Simulation summary

ordered GeS0.5Se0.5 (P2_1/c, no. 14)
functional: optB88-vdW
me*: 0.31 m_0

Ga3AlN4 (Pm), +2.4% uniaxial strain along [010]
functional: DFT (PBEsol)
me*: 0.20 m_0

ordered CdS0.75Se0.25 (P3m1, no. 156), -1% biaxial strain in the (0001) plane
functional: optB88-vdW
me*: 0.09 m_0

ordered MoSe0.25Te1.75 (Pm, no. 6), -0.8% biaxial strain in the (001) plane
functional: rev-vdW-DF2
remark: doubtful
me*: 0.49 m_0